{"compound": "Au", "space_group": "#12", "method": "PBEsol", "average DOS within approximately ±0.4 eV of the Fermi level [states/eV per atom]": 0.292}
{"compound": "CaCu2SiS4", "space_group": "#121", "system": "neutral silicon vacancy (V_Si), 32-atom cell", "method": "r2SCAN", "total magnetic moment per cell [μ_B]": 4, "largest atomic spin magnetic moment [μ_B]": 0.224}
{"compound": "La3Ir2", "space_group": "R-3", "system": "Hf substituting for La (14-fold site), 1 in 18", "method": "HSE12s", "average DOS within approximately ±0.4 eV of the Fermi level [states/eV per atom]": 0.670}
{"compound": "Ca2ZrSnP4", "space_group": "P2/m", "method": "PBEsol", "E_f [eV atom⁻¹]": -0.86}